DFT results

compound, system, theory, remark, vacuum level (VL) offset of the +P face with respect to the −P face [eV]
free-standing (011) slab of polar orthorhombic (Pca21) ZrO2 with 8 cation layers, "[001] polar axis, 1×2 in-plane cell, 1 F⁻ per 76 Å² cell added to the positive side, each paired with one F replacing O on the negative side", LDA on r2SCAN+rVV10 geometries, not checked against measurements; it may have no barrier to the lower form; only metastable, -0.09
freestanding ZnO thin film with (0001) orientation and 6 cation layers derived from the wurtzite structure (P63mc), "2×2 supercell, 4 NH2⁻ adsorbed on the positive surface and as many H⁺ on the negative surface per 36 Å² cell", PBEsol on r2SCAN+rVV10 geometries, not checked against measurements; some molecules are loosely bound and turn easily; sensitive to the arrangement of H, -0.09
a free-standing (001) film of 6 cation layers cut from polar orthorhombic (Pca21) Hf0.5Zr0.5O2, "polar axis c, Hf and Zr in alternate planes, with 3 H2O taken up on each face per 26 Å² cell, faces named by its polarization as cut", r2SCAN+rVV10, "not checked against measurements; the film left that phase as it relaxed, and what it became depends on the search; some molecules are loosely bound and turn easily; sensitive to the arrangement of H", 0.86
freestanding GaN thin film with (0001) orientation and 6 cation layers derived from the wurtzite structure (P63mc), "(2×2) cell, F⁻(ads) on the + face, H⁺(ads) on the − face, 4 of each per 35 Å²", LDA on r2SCAN+rVV10 geometries, "not checked against measurements; the relaxation didn't fully converge; unsure, as the film's gap is nearly or fully closed in r2SCAN+rVV10; sensitive to the arrangement of H", 6.23